Simulation summary

formula & symmetry & theory & result \\
\hline
Hf4ZrS8Te2 & C2/m & optB88-vdW & density of states within about 0.4 eV of the Fermi energy 0.184 states/eV per atom \\
V4WRu & P4/mmm & MACE-MPA-0 (machine-learned potential) & atomic volume 14 Å3/atom \\